Calculated properties

compound & case & functional & remark & result \\
\hline
substitutional Mg on the B site next to V_N in suspended monolayer h-BN & - & HSE06 & the conduction band edge is a weakly bound state; such values missed their lab check & transition level below conduction band (+1/0) 5.79 eV; transition level below conduction band (0/-1) 1.20 eV \\
gaseous CoCp(CO)(thf) & name: carbonyl(cyclopentadienyl)(tetrahydrofuran)cobalt & binary-encounter-Bethe (BEB) theory on Hartree-Fock orbitals with an ωB97M-V threshold & not checked against measurements; its ionization threshold is unsure; a ground state's spin is unsure & peak total electron-impact ionization cross section 26.8 Å²; electron energy at the peak of the ionization cross section 85 eV \\
the (110) surface of zinc blende (F-43m) ZnO & bare, lowest termination found & r²SCAN+rVV10 & not checked against measurements & surface energy 1.34 J/m² \\
amorphous mixed oxide of indium, gallium and zinc in the atomic proportions 5:1:6 & O atom (bonded to 1 In, 1 Ga and 1 Zn; 3.14 Å from the defect) at an O vacancy holding two H (charge +2; as one H on metal and a hydroxyl; the missing O was bonded to 2 In and 1 Ga; nearest metals Ga at 1.8 Å, In at 2.3 Å, In at 2.4 Å, Zn at 3.4 Å and Zn at 3.7 Å) & r2SCAN & not checked against measurements; a learned potential made the glass; without the cell's charged background, about 0.2 eV higher per unit of positive charge; with the core hole its sign may differ & initial-state O 1s binding-energy shift (relative to its element's mean in the defect-free film) -0.07 eV; initial-state O 1s binding-energy shift (relative to the same atom without the defect) 0.13 eV \\